Q: What does PBEsol at r2SCAN's lattice give for the point defect O_{C} in 4H-SiC (P6_3mc) (4H polytype, charge +2, C3v symmetry)?
A: The mean distance from O to 4 Si neighbours (for the defect's O) is 2.002 Å.